DFT results

Task: estimate the r2SCAN result for AlB2 (aluminum diboride) (P6/mmm).
Answer: CIELAB lightness L* 81, CIELAB a* 5, CIELAB yellow-blue coordinate b* 13 and chroma in the CIE L*a*b* colour space 14

Task: estimate the r2SCAN result for ScPdSi (P-62m).
Answer: G 71.9 GPa, Young's modulus E 184 GPa, Poisson's ratio 0.28, theoretical density 6.08 g cm⁻³, bulk modulus of elasticity 141 GPa and universal elastic anisotropy (AU) 0.31

Task: estimate the r2SCAN result for ScCo4Ru (F-43m).
Answer: interband contribution to ε2 at 0.5 eV 85, interband contribution to ε2 at 0.75 eV 69, interband contribution to ε2 at 1 eV 62, interband contribution to ε2 at 1.25 eV 35, interband contribution to ε2 at 1.5 eV 30 and interband contribution to ε2 at 2 eV 30

Q: What does r2SCAN give for NaBr2F8 (I422)?
A: The magnetic polarization J is 0.067 T and the P(EF) is -100 %.

Task: estimate the r2SCAN result for Y3Ir2Si2 (Cmcm).
Answer: g(EF) 0.46 per eV per atom

Q: What does r2SCAN give for Ba2ThF8 (I4/mmm)?
A: The formation energy per atom is -4.29 eV/atom.

Task: estimate the r2SCAN result for LaPaN2Te (I4mm).
Answer: electric field gradient Vzz at La 2.65 ×10²¹ V/m², ηQ(La) 0.00, absolute value of the nuclear quadrupole coupling constant of lanthanum 13.2 MHz, maximum lanthanum nuclear quadrupole resonance (NQR) frequency 2.83 MHz, electric field gradient Vzz at Pa 55.7 ×10²¹ V/m² and ηQ(Pa) 0.00

Q: What does HSE06 give for K2Cd2F7 (Cmmm)?
A: The maximum magnitude of the atomic-sphere moment μ(F) is 0.23 Bohr magnetons.